{"compound": "Al5GaAs5Sb", "space_group": "P3m1, trigonal", "method": "SCAN", "harmonic mean of the directional hole effective masses [m0]": 0.269}
{"compound": "AlGeO3", "space_group": "P-31m, trigonal", "method": "SCAN", "harmonic mean of the directional hole effective masses [m0]": 0.677}
{"compound": "Al2BeTe4", "space_group": "I-4, tetragonal", "method": "PBEsol+D3(BJ)", "remark": "doubtful", "harmonic mean of the directional hole effective masses [m0]": 0.326}
{"compound": "Al3In2As3Sb2", "space_group": "Imm2, orthorhombic", "method": "vdW-DF-cx", "harmonic mean of the directional hole effective masses [m0]": 0.114}
{"compound": "HgRb2GeSe4", "space_group": "I-42m, tetragonal", "method": "DFT-LDA", "remark": "doubtful", "harmonic mean of the directional hole effective masses [m0]": 0.619}
{"compound": "In3Al3PAs5", "space_group": "P3m1", "method": "DFT (r2SCAN)", "harmonic mean of the directional hole effective masses [m0]": 0.230}
{"compound": "Pb4SSeTe2", "space_group": "Pm, monoclinic", "method": "DFT-LDA", "harmonic mean of the directional hole effective masses [m0]": 0.106}
{"compound": "La2GeTiO6", "space_group": "R-3, rhombohedral", "method": "DFT (PBEsol)", "remark": "doubtful", "harmonic mean of the directional hole effective masses [m0]": 0.573}
{"compound": "In3Ga2B2P7", "space_group": "R3m", "method": "MS1", "harmonic mean of the directional hole effective masses [m0]": 0.286}
{"compound": "Ga5ScN6", "space_group": "Cm, monoclinic", "method": "DFT (r2SCAN)", "harmonic mean of the directional hole effective masses [m0]": 0.606, "Γ-point frequency of the computational cell's topmost phonon branch [cm⁻¹]": 677.6, "mixing energy relative to GaN and ScN in the F-43m structure [meV per atom]": 37.95}
{"compound": "ZnCd4Te5", "space_group": "I-4m2, tetragonal", "method": "rev-vdW-DF2", "harmonic mean of the directional hole effective masses [m0]": 0.127}
{"compound": "TiAg2Rb2Se4", "space_group": "C222, orthorhombic", "method": "DFT (PBEsol)", "harmonic mean of the directional hole effective masses [m0]": 0.690, "Voigt–Reuss–Hill shear modulus [GPa]": 13.16, "polycrystalline Young's modulus (Hill) [GPa]": 33.69, "ν_H": 0.280, "v_L (polycrystal) [km/s]": 2.941, "S-wave velocity of the polycrystalline material [km/s]": 1.625}
{"compound": "PbB2SnO6", "space_group": "R-3, rhombohedral", "method": "AK13", "harmonic mean of the directional hole effective masses [m0]": 2.167}
{"compound": "CaCdZnTe2Se", "space_group": "C2", "method": "AK13", "harmonic mean of the directional hole effective masses [m0]": 1.191}
{"compound": "PdSrBr6", "space_group": "R-3m, rhombohedral", "method": "DFT (r2SCAN)", "harmonic mean of the directional hole effective masses [m0]": 2.005}
{"compound": "K2ZnMgF6", "space_group": "Fm-3m, cubic", "method": "DFT-LDA", "remark": "doubtful", "harmonic mean of the directional hole effective masses [m0]": 3.523}
{"compound": "CsAuTe2Se", "space_group": "C2/c", "method": "DFT (r2SCAN)", "harmonic mean of the directional hole effective masses [m0]": 0.472, "Γ-point frequency of the computational cell's topmost phonon branch [cm⁻¹]": 189.3, "mixing energy relative to CsAuSe3 and CsAuTe3 in the C2/c structure [meV per atom]": 10.39}
{"compound": "HfZrTiS6", "space_group": "Cm", "method": "HSE06+D3(BJ)", "harmonic mean of the directional hole effective masses [m0]": 0.552, "Voigt–Reuss–Hill shear modulus [GPa]": 34.08, "polycrystalline Young's modulus (Hill) [GPa]": 82.47, "Γ-point frequency of the computational cell's topmost phonon branch [cm⁻¹]": 369.7, "ν_H": 0.210}
{"compound": "CdSr2O3", "space_group": "I4/mmm, tetragonal", "method": "DFT-LDA", "remark": "doubtful", "harmonic mean of the directional hole effective masses [m0]": 1.160}
{"compound": "Zn4RbP2As", "space_group": "P4/mmm, tetragonal", "method": "MS1", "remark": "doubtful: the gap is so narrow that the bands may be inverted", "harmonic mean of the directional hole effective masses [m0]": 0.291}
{"compound": "AlPtTa", "space_group": "F-43m, cubic", "method": "DFT (PBEsol)", "harmonic mean of the directional hole effective masses [m0]": 0.206, "Voigt–Reuss–Hill shear modulus [GPa]": 84.26, "polycrystalline Young's modulus (Hill) [GPa]": 220.0, "elastic stiffness constant C11 [GPa]": 274.0, "elastic stiffness constant C12 [GPa]": 145.8}
{"compound": "BaSrTlTaO6", "space_group": "F-43m", "method": "DFT (r2SCAN)", "remark": "doubtful", "harmonic mean of the directional hole effective masses [m0]": 0.626}
{"compound": "Ca2BaPSb", "space_group": "P4mm, tetragonal", "method": "DFT (r2SCAN)", "harmonic mean of the directional hole effective masses [m0]": 1.250}
{"compound": "Li5InO4", "space_group": "P2/m", "method": "mBEEF", "remark": "doubtful", "harmonic mean of the directional hole effective masses [m0]": 1.883}
{"compound": "Al4Te3S", "space_group": "Cm, monoclinic", "method": "TASK", "harmonic mean of the directional hole effective masses [m0]": 0.539}
{"compound": "MgBa3O4", "space_group": "Cmmm, orthorhombic", "method": "PBEsol+D3", "harmonic mean of the directional hole effective masses [m0]": 0.800}
{"compound": "Ga4MgAs4Se", "space_group": "R3m, rhombohedral", "method": "TPSS", "harmonic mean of the directional hole effective masses [m0]": 0.109}
{"compound": "AuCs2I", "space_group": "Fm-3m, cubic", "method": "SCAN+rVV10", "harmonic mean of the directional hole effective masses [m0]": 1.093}
{"compound": "Ge8SSe3Te4", "space_group": "R-3m", "method": "GAM", "harmonic mean of the directional hole effective masses [m0]": 0.073}
{"compound": "vanadyl arsenate", "space_group": "P4/nmm, tetragonal", "method": "BEEF-vdW", "harmonic mean of the directional hole effective masses [m0]": 2.140}
{"compound": "Al2AgNaS4", "space_group": "I-4, tetragonal", "method": "DFT (PBEsol)", "harmonic mean of the directional hole effective masses [m0]": 1.767, "Voigt–Reuss–Hill shear modulus [GPa]": 16.26, "polycrystalline Young's modulus (Hill) [GPa]": 44.51, "elastic stiffness constant C11 [GPa]": 83.13, "elastic stiffness constant C12 [GPa]": 49.08}
{"compound": "SnHfZn2O6", "space_group": "P2_1/c, monoclinic", "method": "r²SCAN+D3(BJ)", "remark": "doubtful", "harmonic mean of the directional hole effective masses [m0]": 1.524}